r2SCAN + Landauer transport run on Mn substituting for Ni at the Σ5 (210)[001] symmetric tilt grain boundary in CsCl-type NiAl, 2.73 solute atoms per nm² (remark: this method missed its lab check on pure metals' clean boundaries; what a magnetic solute adds depends strongly on the functional; may not be converged) finished: specific resistance of one spin channel alone (spin up) = 1.68 fΩ m², specific resistance of one spin channel alone (spin down) = 3.07 fΩ m²
LDA + Landauer transport run on Mn at the Σ13 (431)[-111] symmetric tilt grain boundary in bcc Mo, substituting for Mo, 0.99 solute atoms per nm² (remark: the same calculation in r2SCAN missed its lab check on pure metals' clean boundaries; what a magnetic solute adds depends strongly on the functional; the functionals differ on the solute's moment; may not be converged; its magnetic state is unsure) finished: specific resistance of one spin channel alone (spin up) = 1.52 fΩ m², specific resistance of one spin channel alone (spin down) = 1.52 fΩ m²
LDA + Landauer transport run on Mn at the Σ9 (114)[1-10] symmetric tilt grain boundary in fcc Cu, substituting for Cu, 0.92 solute atoms per nm² (remark: the same calculation in r2SCAN missed its lab check on pure metals' clean boundaries; a lower structure may exist; what a magnetic solute adds depends strongly on the functional; may not be converged) finished: specific resistance of one spin channel alone (spin up) = 0.238 fΩ m², specific resistance of one spin channel alone (spin down) = 0.403 fΩ m²
PBEsol + Landauer transport run on Ni at the Σ9 (221)[1-10] symmetric tilt grain boundary in fcc Rh, substituting for Rh, 2.31 solute atoms per nm² (remark: the same calculation in r2SCAN missed its lab check on pure metals' clean boundaries; what a magnetic solute adds depends strongly on the functional; the functionals differ on the solute's moment; may not be converged; its magnetic state is unsure) finished: specific resistance of one spin channel alone (spin up) = 0.899 fΩ m², specific resistance of one spin channel alone (spin down) = 0.899 fΩ m²
LDA + Landauer transport run on Co substituting for Si at the (101) twin boundary in MnP-type NiSi, 1.98 solute atoms per nm² (remark: the same calculation in r2SCAN missed its lab check on pure metals' clean boundaries; a lower structure may exist; what a magnetic solute adds depends strongly on the functional; may not be converged) finished: specific resistance of one spin channel alone (spin up) = 5.21 fΩ m², specific resistance of one spin channel alone (spin down) = 5.69 fΩ m²
r2SCAN + Landauer transport run on Mn substituting for Si at the (131) twin boundary in C54 TiSi₂, 1.37 solute atoms per nm², with a the shortest axis and c the longest (remark: this method missed its lab check on pure metals' clean boundaries; what a magnetic solute adds depends strongly on the functional; may not be converged) finished: specific resistance of one spin channel alone (spin up) = 3.65 fΩ m², specific resistance of one spin channel alone (spin down) = 3.76 fΩ m²